{"formula": "FrTiBr3", "sg": "C2/m", "xc": "r2SCAN+U+rVV10", "minimum Ti–Br interatomic distance [Å]": 2.70, "minimum Fr–Br interatomic distance [Å]": 3.82}
{"formula": "BaSrPt2Sn4", "sg": "Amm2", "xc": "DFT-r2SCAN", "minimum Pt–Sn interatomic distance [Å]": 2.76, "minimum Ba–Pt interatomic distance [Å]": 3.38, "minimum Sr–Pt interatomic distance [Å]": 3.39}
{"formula": "Sc6In2C", "sg": "Fm-3m", "xc": "DFT-r2SCAN", "minimum Sc–C interatomic distance [Å]": 2.22, "minimum Sc–In interatomic distance [Å]": 3.21}
{"formula": "VFe2AlB4", "sg": "Pmmm", "xc": "DFT-r2SCAN", "shortest B–B distance [Å]": 1.73, "minimum Fe–B interatomic distance [Å]": 2.12, "minimum Al–B interatomic distance [Å]": 2.22, "minimum V–B interatomic distance [Å]": 2.25}
{"formula": "BaSI", "sg": "C2/m", "xc": "r2SCAN+rVV10", "shortest S–S distance [Å]": 2.10, "minimum Ba–S interatomic distance [Å]": 3.12, "minimum Ba–I interatomic distance [Å]": 3.45}
{"formula": "CrNi6In", "sg": "P4/mmm", "xc": "DFT-r2SCAN", "minimum Cr–Ni interatomic distance [Å]": 2.47, "shortest Ni–Ni distance [Å]": 2.47, "minimum Ni–In interatomic distance [Å]": 2.55}
{"formula": "TlSnBrF2", "sg": "P21/m", "xc": "r2SCAN+rVV10", "minimum Sn–F interatomic distance [Å]": 2.03, "minimum Tl–F interatomic distance [Å]": 2.70, "minimum Tl–Br interatomic distance [Å]": 3.07}
{"formula": "TiFeIr6", "sg": "P4/mmm", "xc": "DFT-r2SCAN", "shortest Ir–Ir distance [Å]": 2.67, "minimum Fe–Ir interatomic distance [Å]": 2.69, "minimum Ti–Ir interatomic distance [Å]": 2.71}
{"formula": "Hf2Pt9Ge", "sg": "P4/mmm", "xc": "DFT-r2SCAN", "minimum Hf–Pt interatomic distance [Å]": 2.81, "minimum Pt–Ge interatomic distance [Å]": 2.81, "shortest Pt–Pt distance [Å]": 2.81}
{"formula": "Cs2Rb2CdP2", "sg": "R-3m", "xc": "r2SCAN+rVV10", "minimum Cd–P interatomic distance [Å]": 2.39, "minimum Rb–P interatomic distance [Å]": 3.31, "minimum Cs–P interatomic distance [Å]": 3.65}
{"formula": "Pt3Ga", "sg": "I4/mcm", "xc": "DFT-r2SCAN", "minimum Pt–Ga interatomic distance [Å]": 2.55}
{"formula": "RbFe2SnBr8", "sg": "P1", "xc": "r2SCAN+U+rVV10", "minimum Fe–Br interatomic distance [Å]": 2.34, "minimum Sn–Br interatomic distance [Å]": 2.76, "minimum Rb–Br interatomic distance [Å]": 3.42}
{"formula": "Y3AmS6", "sg": "P2_1/m", "xc": "DFT-r2SCAN", "minimum Y–S interatomic distance [Å]": 2.67, "minimum Am–S interatomic distance [Å]": 2.86}
{"formula": "LaRh6As4", "sg": "P-6m2", "xc": "DFT-r2SCAN", "minimum Rh–As interatomic distance [Å]": 2.45, "minimum La–As interatomic distance [Å]": 3.09}
{"formula": "Cs2CaHg2Se4", "sg": "C2/m", "xc": "r2SCAN+rVV10", "minimum Hg–Se interatomic distance [Å]": 2.58, "minimum Ca–Se interatomic distance [Å]": 2.97, "minimum Cs–Se interatomic distance [Å]": 3.67}
{"formula": "C22H16N6O10Zn", "sg": "P-1", "xc": "r2SCAN+rVV10", "minimum Zn–O interatomic distance [Å]": 2.06}